First-principles data

Crystal  Space group  Case  Theory  Remark  ΔE vs. BCC [meV per atom]
fcc K  -  -  PBEsol  -  -2.39
cubic Fe  Im-3m  initial structure: Fmmm  TPSS  doubtful: it includes the strain energy of another functional's geometry  -4.04
Mo  P63/mmc  -  WC  doubtful: it includes the strain energy of another functional's geometry  442.7
cubic Ta  Fm-3m  -  PBEsol  doubtful: it includes the strain energy of another functional's geometry  269.7
hcp Nb  P63/mmc  -  r2SCAN  doubtful: it includes the strain energy of another functional's geometry  309.1
fcc Na  -  -  EAM (force field)  -  -3.23
Cr  Fm-3m  -  PET-OMat-S (machine-learned potential)  -  388.1